At the r2SCAN+rVV10 level, C7H4Ag3O5P (space group P21/c) shows an average volume per atom of 11 A^3/atom.
According to r2SCAN, RuTl3Br2F6 (space group C2/m) has a Tl 6s PDOS per atom integrated over occupied states of 1.9, a centre of gravity of the occupied Tl 6s states with respect to the Fermi energy of -3.76 eV, a Tl 6p PDOS per atom integrated over occupied states of 0.5, a centre of gravity of the occupied Tl 6p states with respect to the Fermi energy of -2.71 eV, a Ru 4d PDOS per atom integrated over occupied states of 5.3 and a centre of gravity of the occupied Ru 4d states with respect to the Fermi energy of -5.92 eV.
According to r2SCAN, GaAuAg6 (space group P4/mmm) has an unscreened intraband plasma energy of 7.04 eV, a smallest principal value of unscreened ħω_p of 6.77 eV, a plasmonic FOM (−Re ε/Im ε) at 633 nm of 2.8, an opaque-surface solar absorptance α_sol of 14 %, a visible light transmission (VLT) through a 10 nm film of 38 % and a hyperbolic bandwidth of 0.00 eV.
At the r2SCAN level, VTiGeN (space group P-3m1) shows a Ge 4p PDOS per atom integrated over occupied states of 2.9, a centre of gravity of the occupied Ge 4p states with respect to the Fermi energy of -3.77 eV, a N 2p PDOS per atom integrated over occupied states of 4.1 and a centre of gravity of the occupied N 2p states with respect to the Fermi energy of -6.09 eV.
According to r2SCAN+rVV10, C12H8P8 (space group P-1) has an electron effective mass me* at 4° from c of 0.69 m0, a mn* at 5° to the bc-plane normal of 2.0 m0 and a me* at 4° from b of 13 m0.
According to r2SCAN+rVV10 shifted to the HSE06 gap, oxygen (space group Fmmm) has an energy at which direct absorption first reaches 1 per micrometre of 4.42 eV, a calculated optical absorption onset relative to Eg of 0.03 eV, an energy at which direct absorption first reaches 10 per micrometre of 4.76 eV, an optical absorption coefficient for vertical transitions at a wavelength of 589 nm of 0.00 per μm and a η_max of an ideal 0.5 μm thick solar cell (direct transitions only) of 0.0 %.
According to r2SCAN, Ti2InC (space group P63/mmc) has a Ti 3d PDOS per atom integrated over occupied states of 2.8, a centre of gravity of the occupied Ti 3d states with respect to the Fermi energy of -2.23 eV, an In 5s PDOS per atom integrated over occupied states of 1.2, a centre of gravity of the occupied In 5s states with respect to the Fermi energy of -5.44 eV, an In 5p PDOS per atom integrated over occupied states of 2.3 and a centre of gravity of the occupied In 5p states with respect to the Fermi energy of -2.82 eV.
According to r2SCAN+U, V2TaO6 (space group P1) has a separation of the two highest valence bands in the VBM spin channel of 0.01 eV.
According to r2SCAN+rVV10, La4SiSeS2 (space group P2/m) has an imaginary dielectric function ε2 (interband only) at 3 eV of 5.6 and an imaginary dielectric function ε2 (interband only) at 5 eV of 6.1.
According to r2SCAN+rVV10, ThLi2K2Te4 (space group C2/m) has an E_f of -1.4 eV per atom.
According to r2SCAN, Al4Ni15Sb (space group P4/mmm) has a Bader partial charge averaged over Ni sites of -0.57 e, a Bader partial charge averaged over Al sites of 2.03 e and a Bader partial charge averaged over Sb sites of 0.37 e.
At the r2SCAN level, PdNi15Sb4 (space group P4/mmm) shows an average volume per atom of 12 A^3/atom.
According to r2SCAN, Ag2InBS4 (space group I-4) has a first-order pressure coefficient of the electronic gap of 44.3 meV/GPa, a calculated hydrostatic deformation potential of the gap (dE_g/dlnV) of -3.29 eV, a calculated change in the smallest direct energy gap per unit volumetric strain of -3.32 eV and a bulk modulus B of 74.2 GPa.
According to r2SCAN+rVV10, Au2BaS2 (space group I41/amd) has a size of the S NMR quadrupolar coupling CQ of 15.5 MHz and a highest ν_NQR(S) of 7.76 MHz.
At the r2SCAN level, GaAuV6 (space group Pm-3) shows a reflectance (λ = 450 nm) of 57 %, a reflectance (λ = 550 nm) of 60 %, a reflectance (λ = 633 nm) of 59 % and a reflectance (λ = 650 nm) of 59 %.
According to r2SCAN, AuAg5Pd6 (space group Cmmm) has a L* (CIELAB colour) of 79, a CIELAB a* of 1, a CIELAB b* of 5 and a CIE 1976 a,b chroma of 5.
At the r2SCAN+U level, BiFe2SnO6 (space group P1) shows a CBM effective mass of 1.10 m0.
According to r2SCAN, gallium orthophosphate (space group I-4) has an electron DOS effective mass of 0.55 m0, an effective density of states in the conduction band at 300 K of 1e+19 per cm³, an energy offset of the second conduction band from the first of 3.71 eV, an effective mass (holes) of 9.1 m0, a density of states effective mass of holes of 19 m0 and a NV (300 K) of 2e+21 per cm³.
According to r2SCAN+U shifted to the HSE06 gap, IrMnCa2O6 (space group P21/m) has a calculated optical absorption onset relative to Eg of 0.07 eV, an energy at which direct absorption first reaches 10 per micrometre of 1.25 eV, an optical absorption coefficient for vertical transitions at a wavelength of 589 nm of 38 per μm and a η_max of an ideal 0.5 μm thick solar cell (direct transitions only) of 30.6 %.
According to r2SCAN, MnHfAs (space group Pnma) has a Hf-5d N(EF) per eV per Hf atom of 0.77, a Mn-3d N(EF) per eV per Mn atom of 0.71, an As-4s N(EF) per eV per As atom of 0.009 and an As-4p N(EF) per eV per As atom of 0.077.
At the r2SCAN level, Cr3W (space group Fm-3m) shows a magnetic moment on the tungsten atom of -0.72 μB.
According to r2SCAN, Al2Ni13 (space group P-1) has a mean atoms-in-molecules (AIM) basin volume for Ni of 11.7 Å3 and a mean atoms-in-molecules (AIM) basin volume for Al of 5.0 Å3.
At the r2SCAN level, quaternary Heusler GaNiCoMn shows a dNN(Co–Ga) of 2.48 Å, a dNN(Mn–Co) of 2.48 Å and a dNN(Mn–Ni) of 2.48 Å.
According to r2SCAN, GaIr2Sc (space group P4/mmm) (remark: metallic, and in good metals electrons carry most of the heat) has a ratio of bulk to shear moduli (K/G) of 2.74, a P-wave velocity VP of 4.74 km s⁻¹, a S-wave velocity VS of 2.35 km s⁻¹, an average sound velocity of 2.63 km s⁻¹, a θ_Debye of 318 K and a minimum phonon thermal conductivity of 0.86 W m-1 K-1.